Calculated properties

1. o-Hf0.5Zr0.5O2 (Pca2₁, polar), Hf16Zr16O64 SQS (one configuration), (011) film strained biaxially by -2%, collective polarization reversal with role reversal of polar and spacer layers: r²SCAN (remark: the same calculation in r2SCAN+rVV10 missed its lab check; real films switch at far lower fields) E_c,int from the path's maximum slope, forward direction 12.7 MV/cm, intrinsic coercive field for backward switching, from the steepest slope of the energy path 12.8 MV/cm
2. polar orthorhombic (Pca21) HfO2 with In on 6.25% of the cation sites and compensating vacancies on 1.56% of the O sites, (001) film at -2% biaxial strain, one quasi-random Hf30In2O63 cell, uniform polarization reversal through the tetragonal structure: r²SCAN (remark: the same calculation in r2SCAN+rVV10 missed its lab check; real films switch at far lower fields) E_c,int from the path's maximum slope, forward direction 15.6 MV/cm, intrinsic coercive field for backward switching, from the steepest slope of the energy path 17.4 MV/cm
3. polar orthorhombic (Pca21) Hf0.75Zr0.25O2 with Ge on 3.12% of the cation sites, stress-free, one quasi-random Hf23Zr8GeO64 cell, uniform polarization reversal with the polar and spacer layers swapping roles: r2SCAN+rVV10 (remark: this method missed its lab check; another path to the same state is lower; real films switch at far lower fields) E_c,int from the path's maximum slope, forward direction 14.0 MV/cm, intrinsic coercive field for backward switching, from the steepest slope of the energy path 14.2 MV/cm
4. polar o-Hf0.5Zr0.5O2 co-doped on the cation sublattice with Y (9.38%) and V (9.38%), fully relaxed at zero stress, one Hf13Zr13Y3V3O64 special quasirandom structure, uniform switching path that exchanges the polar and spacer layers: r2SCAN+rVV10 (remark: this method missed its lab check; the polar phase is strongly distorted; real films switch at far lower fields) E_c,int from the path's maximum slope, forward direction 5.2 MV/cm, intrinsic coercive field for backward switching, from the steepest slope of the energy path 6.4 MV/cm
5. polar Pca2₁ HfO2 containing Nd on 6.25% of cation sites together with compensating O-site vacancies on 1.56% of O sites, ε = -2% (biaxial), (001) film, Hf30Nd2O63 SQS supercell, uniform P reversal, oxygen moving across the cation planes via a Pbcm structure: GGA-PBEsol (remark: the same calculation in r2SCAN+rVV10 missed its lab check; real films switch at far lower fields) E_c,int from the path's maximum slope, forward direction 19.1 MV/cm, intrinsic coercive field for backward switching, from the steepest slope of the energy path 18.4 MV/cm
6. polar orthorhombic (Pca21) HfO2 with Gd on 12.5% of the cation sites, Si on 6.25% of the cation sites and compensating vacancies on 3.12% of the O sites, stress-free, one quasi-random Hf26Gd4Si2O62 cell, uniform polarization reversal with oxygen crossing the cation planes, through Pbcm: r2SCAN+rVV10 (remark: this method missed its lab check; the polar phase is strongly distorted; real films switch at far lower fields) E_c,int from the path's maximum slope, forward direction 22.4 MV/cm, intrinsic coercive field for backward switching, from the steepest slope of the energy path 29.4 MV/cm
7. polar Pca2₁ HfO2 containing Sr on 6.25% of cation sites together with compensating O-site vacancies on 3.12% of O sites, biaxially strained (0%) (111) film, single Hf30Sr2O62 SQS, coherent polarization reversal through the tetragonal structure: LDA (remark: the same calculation in r2SCAN+rVV10 missed its lab check; the tetragonal structure is distorted; real films switch at far lower fields) E_c,int from the path's maximum slope, forward direction 16.8 MV/cm, intrinsic coercive field for backward switching, from the steepest slope of the energy path 8.8 MV/cm
8. polar Pca2₁ Hf0.75Zr0.25O2 containing Sr on 6.25% of cation sites together with compensating O-site vacancies on 3.12% of O sites, fully relaxed at zero stress, one Hf23Zr7Sr2O62 special quasirandom structure, uniform switching path that exchanges the polar and spacer layers: r²SCAN (remark: the same calculation in r2SCAN+rVV10 missed its lab check; real films switch at far lower fields) E_c,int from the path's maximum slope, forward direction 6.9 MV/cm, intrinsic coercive field for backward switching, from the steepest slope of the energy path 2.8 MV/cm
9. oxygen-deficient ferroelectric o-phase Hf0.5Zr0.5O2 (Pca2_1), uncompensated, O-site vacancy fraction 1.56%, ε = -2% (biaxial), (111) film, Hf16Zr16O63 SQS supercell, uniform P reversal, oxygen moving across the cation planes via a Pbcm structure: GGA-PBEsol (remark: the same calculation in r2SCAN+rVV10 missed its lab check; real films switch at far lower fields) E_c,int from the path's maximum slope, forward direction 17.5 MV/cm, intrinsic coercive field for backward switching, from the steepest slope of the energy path 16.0 MV/cm
10. In and Y co-doped wurtzite AlN (16.7% and 16.7% of cation sites, respectively), cell relaxed to zero stress, single Al32In8Y8N48 SQS, all units switched together via the layered hexagonal phase: r2SCAN+rVV10 (remark: this method missed its lab check; real films switch at far lower fields) E_c,int from the path's maximum slope, forward direction 27.9 MV/cm, intrinsic coercive field for backward switching, from the steepest slope of the energy path 28.5 MV/cm
11. polar Pca2₁ HfO2 containing La on 6.25% of cation sites together with compensating O-site vacancies on 1.56% of O sites, biaxially strained (+3%) (111) film, single Hf30La2O63 SQS, coherent polarization reversal through the tetragonal structure: GGA-PBEsol (remark: the same calculation in r2SCAN+rVV10 missed its lab check; probably an upper bound; the tetragonal structure is no minimum here, so the path may pass by others; real films switch at far lower fields) E_c,int from the path's maximum slope, forward direction 27.5 MV/cm, intrinsic coercive field for backward switching, from the steepest slope of the energy path 3.1 MV/cm
12. polar orthorhombic (Pca21) HfO2 with Y on 3.12% of the cation sites and H on 1.56% of the anion sites, fully relaxed at zero stress, one Hf31YO63H special quasirandom structure, uniform switching path that exchanges the polar and spacer layers: GGA-PBEsol (remark: the same calculation in r2SCAN+rVV10 missed its lab check; another path to the same state is lower; real films switch at far lower fields) E_c,int from the path's maximum slope, forward direction 17.0 MV/cm, intrinsic coercive field for backward switching, from the steepest slope of the energy path 15.8 MV/cm